We ran ωB97M-V/SMD//B3LYP-D4 on the aqueous cleavage of the Si-N bond of Si(SiH3)(NH2)2-NHSiH3 (a cluster model of silicon-rich nitride) by F⁻ (3 further explicit waters, etchant at 1 mol/L, associative path) (remark: this method missed its lab check; in ωB97M-V/SMD it lies below a neighboring minimum, so is no barrier from that side) and found that its ΔG of TS2 vs. separated reactants (H transfer, 25 °C) is 65.1 kJ/mol.
We ran LC-ωPBE-D3(BJ)/SMD//B3LYP-D4 on corner-site Si–N bond hydrolysis of SiF-NH in the Si<sub>4</sub>(NH)<sub>6</sub> cage (cluster representing silicon nitride, H substituents on the other corners, water as solvent, H<sub>3</sub>PO<sub>4</sub> as promoter) (3 further explicit waters, etchant at 1 mol/L, associative path) (remark: this method missed its lab check; in ωB97M-V/SMD it lies below a neighboring minimum, so is no barrier from that side) and found that its ΔG of TS2 vs. separated reactants (H transfer, 25 °C) is -6.3 kJ/mol and its free energy of the H-transfer transition state TS3 relative to the isolated reactants at 25 °C is -39.0 kJ/mol.